Calculated properties

hydroxyl-terminated wurtzite ZnO(0001) with bridging OH at a surface density of 5.6 nm⁻², C atom (in C2H5S; bonded to 3 H and C) of reacted EtSH (split into C2H5S (on Zn) and H (on O)), adsorbed at a surface density of 0.92 × 10¹⁴ per cm² / r2SCAN+rVV10 (remark: the slab has an unscreened polarization field; other products may be lower) / shortest bond length C-H: 1.09 Å / longest bond length C-H: 1.10 Å / bond length C-C: 1.52 Å / height above the adsorbate-free surface's top heavy atom: 1.8 Å
strained Si(001)-2x1:H (−3.0% in-plane, negative for compression), reaction GeH4(g) + H* → GeH3* + H2(g) (exchange with a surface group; the two bonds swap partners) at a surface Si atom, 2.22 nm² surface cell / transition-state theory on ωB97M-V//r2SCAN+rVV10 (remark: not checked against measurements; a lower path may exist) / log10 of the rate of crossing the barrier in s⁻¹ (from the gas at 1 Torr, per free site, 400 °C): -17.0 / log10 of the rate of crossing the barrier in s⁻¹ (from the gas at 1 Torr, per free site, 600 °C): -12.2 / log10 of the rate of crossing the barrier in s⁻¹ (from the gas at 1 Torr, per free site, 800 °C): -9.1 / log10 of the rate of crossing the barrier in s⁻¹ (from the gas at 1 Torr, per free site, 1000 °C): -7.0 / log10 of the rate constant of crossing the barrier in s⁻¹ (from the adsorbed state, 400 °C): -9.4
second transition state in the aqueous cleavage of the Si-C bond of SiF3-CH3 (a cluster model of a low-k organosilicate) by F⁻, 2 further explicit waters, etchant at 1 mol/L, associative path; at this point: Si-O forms, Si-C breaks and H transfer / B3LYP-D4/C-PCM / Si-C distance (bond to the leaving group): 2.136 Å / magnitude of the imaginary frequency: 1470 cm-1 / Si-O distance (forming bond): 1.897 Å / angle between the forming bond and the bond to the leaving group: 79 degrees
SiO2 in non-crystalline form, one He atom, at one cell's limiting aperture, a ring window of 9 Si and 9 O atoms, centered 2.63 Å from the closest atom of the undeformed glass, nearest contact He–O 2.66 Å / transition-state theory on r2SCAN+rVV10 (remark: not checked against measurements; a learned potential made the glass; uncertain by an order of magnitude or more) / log10 of the permeability in mol/(m s Pa) (that cell's, dilute gas, 25 °C): -12.9 / log10 of the permeability in mol/(m s Pa) (that cell's, dilute gas, 200 °C): -12.7 / log10 of the permeability in mol/(m s Pa) (that cell's, dilute gas, 400 °C): -12.6 / log10 of the permeability in mol/(m s Pa) (that cell's, dilute gas, 900 °C): -12.4
baddeleyite-type hafnium dioxide, O–Ti complex (O_i–Ti_Hf), charge 0, at a 3-fold site of O, C1 symmetry, local vibrational mode: the only one, mainly a stretch of O-O / HSE06 at r2SCAN's lattice (remark: its lab check passed, but had no case like this) / harmonic wavenumber: 996 cm-1
α-aluminium oxide, vacancy–Si complex (V_O–Si_Al), charge 0, spin 1/2, about C1 symmetry, nucleus: Al with 5 O at 1.85 to 2.00 Å, 3.48 Å from the atom with the most spin / HSE06 hybrid DFT (remark: this charge is never the stable one; the isotropic part lacks core polarization) / isotropic ²⁷Al hyperfine coupling a: 261 MHz / axial ²⁷Al hyperfine coupling b (A∥ = a + 2b): 15.3 MHz
4H-silicon carbide, vacancy-assisted diffusion of substitutional B on Si sites, path: the lowest for long-range travel within one plane, charge -2 / GGA-PBEsol (remark: a rival form or path lies close; the pair may not be bound; the supercell may bias an open shell's anisotropy; not checked against measurements) / slope of the migration barrier with tensile biaxial strain in the (001) plane: 70 meV/% / slope of the migration barrier with tensile strain under uniaxial stress along [100] (minimum over orientations): -21 meV/% / slope of the migration barrier with tensile strain under uniaxial stress along [100] (maximum over orientations): 125 meV/%
reaction of water with Si(SiH3)3-Br (a cluster model for silicon previously etched with a halogen) that breaks the Si-Br bond in aqueous solution, 3 additional explicit water molecules, pure water, associative mechanism / ωB97M-V/C-PCM//B3LYP-D4 (remark: this method missed its lab check) / Gibbs energy of the reactant complex relative to the separated reactants (25 °C): 21.8 kJ/mol / Gibbs energy of the intermediate relative to the separated reactants (adduct, 25 °C): 7.1 kJ/mol / Gibbs energy of the second transition state relative to the separated reactants (Si-Br breaks and H transfer, 25 °C): 13.8 kJ/mol / Gibbs energy of the product complex relative to the separated reactants (25 °C): 7.8 kJ/mol
near-interface oxygen vacancy in a-SiO2/a-InGaZnO4, 1.6 Å into the amorphous SiO2 from interface 1, total charge +2, reaction: H in the O vacancy + H on a nearby anion → the vacancy + H2 / r2SCAN + harmonic transition-state theory (remark: one path at one site in one model; an end point may not be fully relaxed; may include a change elsewhere in the stack; more than one step, with one saddle converged; only H's modes are counted; no tunnelling; not checked against measurements) / kinetic isotope effect on the reverse rate, hydrogen over deuterium (at 125 °C): 1.6 / kinetic isotope effect on the reverse rate, hydrogen over deuterium (at 400 °C): 1.7
isolated H⁰–Os⁰ atom pair, spin-polarized (unrestricted), lowest state found / scalar-relativistic r2SCAN / expectation value of S² (0.07 Å apart): 3.75 / expectation value of S² (0.1 Å apart): 3.75 / expectation value of S² (0.125 Å apart): 3.75 / expectation value of S² (0.15 Å apart): 3.76 / expectation value of S² (0.2 Å apart): 3.76 / expectation value of S² (0.25 Å apart): 3.76
bond scission of adsorbed C2H2 that gives CHC* and H* on ruthenium (10-11) / RPBE//rev-vdW-DF2 / activation barrier from the adsorbed reactant: 0.61 eV / energy of the transition state relative to the gas-phase reactant: -2.01 eV
clean Ge(001)-(2×1), reaction As (adatom) + Ge (top layer) → As (top layer) + Ge (adatom) (incorporation of an adatom), 2.56 nm² surface cell / RPBE//r2SCAN+rVV10 (remark: not checked against measurements) / incorporation energy (negative if favourable): -0.36 eV
orthorhombic VYB4 [Pbam], r²SCAN meta-GGA geometry, axes labelled b, a, c from longest to shortest / LAK / ballistic conductance per area (across the (111) plane): 0.196 ×10¹⁵ S/m²
am-InGaZnO4, O atom (bonded to 1 In, 1 Ga and 1 Zn at 1.83 to 2.06 Å), quenched sample no. 5, free of defects / r2SCAN with semicore states (remark: such values missed their lab check; a learned potential made the glass; the sign means little, as η is near 1) / quadrupole coupling C_Q of ¹⁷O: -4.54 MHz
gas-phase reaction InCl2(hfac) → InCl2 + hfac, hfac: hexafluoroacetylacetonato / CCSD(T)//PBE0-D3(BJ) (remark: not checked against measurements) / bond dissociation enthalpy at 298 K: 368.1 kJ/mol
single Ti-for-Rh substitution 4.3 Å under the mixed Al–Rh termination of RhAl(110) / rev-vdW-DF2 (remark: this method missed its lab check on pure metals) / substitution energy (Ti taken from solid Ti, Rh returned to solid Rh): 2.37 eV
aqueous cleavage of the Sn-O bond of Sn(OH)3-OIn(OH)2(H2O) (a cluster model of an oxide of In, Ga, Zn or Sn, such as IGZO or ITO) by OH⁻, 3 more waters included explicitly, 1 mol dm⁻³ etchant, proceeds by hydrolysis / r2SCAN-D4/SMD//B3LYP-D4 (remark: this method missed its lab check; includes the metal's uptake of water; the metal may hold too few waters; forms with a further bridge, which can be much lower, were left out) / Gibbs energy of the reactant complex relative to the separated reactants (25 °C): -133.1 kJ/mol / Gibbs energy of the transition state relative to the separated reactants (Sn-O breaks, 25 °C): -91.9 kJ/mol / Gibbs energy of the product complex relative to the separated reactants (25 °C): -93.6 kJ/mol
one neon atom on suspended defect-free monolayer 1H-MoSe2, noncovalently adsorbed / HSE06-D3(BJ) on r2SCAN+rVV10 geometries / calculated gap between the filled and empty levels at Γ (in a periodic sheet of 81 atoms): 1.92 eV
adsorbed Si3H8 on NiSi(111) (mixed Ni/Si termination, 2.6 Si/nm² preadsorbed), surface cell area 1.16 nm² / rev-vdW-DF2 / net Bader charge on the adsorbate: -0.05 e / work function change on adsorption: -0.09 eV / highest harmonic wavenumber of the adsorbate: 2152 cm-1
SiHN(CH3)2(ads) → SiN(CH3)2(ads) + H(ads) on Si-terminated Mo5Si3(110) / r2SCAN+rVV10//rev-vdW-DF2 (remark: the same calculation in rev-vdW-DF2 missed its lab check) / activation barrier from the adsorbed reactant: 0.51 eV
precursor complex in the gas-phase ligand metathesis of ZnCl2 with Al(C2H5)3 giving Zn(C2H5)Cl and Al(C2H5)2Cl, spin singlet / ωB97X-D3(BJ) / Zn-Cl distance (bond that the reaction breaks): 2.19 Å / Zn-Cl Mayer bond order (bond that the reaction breaks): 0.82 / Al-C distance (bond that the reaction breaks): 1.99 Å / Al-C Mayer bond order (bond that the reaction breaks): 0.96 / Zn-C distance (bond that the reaction forms): 3.33 Å / Zn-C Mayer bond order (bond that the reaction forms): 0.00
SiH3I* dissociation to SiH3* + I* on the Ti5Si3(0001) surface exposing both Si and Ti / r2SCAN+rVV10//rev-vdW-DF2 (remark: the same calculation in rev-vdW-DF2 missed its lab check; run without spin, with rev-vdW-DF2's change with spin added; the program warned about an electronic state; an adsorbate has partly split; it probably has a faster way to split) / activation barrier from the adsorbed reactant: 0.50 eV
wurtzite-structure ZnO containing 4.17 at.% lithium and 4.17 at.% gallium relative to total cations, fully relaxed, single Zn44Li2Ga2O48 SQS / GGA-PBEsol (remark: the same calculation in r2SCAN+rVV10 missed its lab check) / optical permittivity perpendicular to c: 5.04 / optical permittivity along c: 5.09
chlorine incorporated at one Al lattice site 4.0 Å beneath the Al3Ti(110) surface (Al-terminated) / rev-vdW-DF2 (remark: this method missed its lab check on pure metals) / substitution energy (Cl taken from gaseous HCl minus ½ H2, Al returned to solid Al): 1.38 eV